Simulation summary

1. L10 NiPt (P4/mmm): EAM (force field) average volume per atom 13 A^3/atom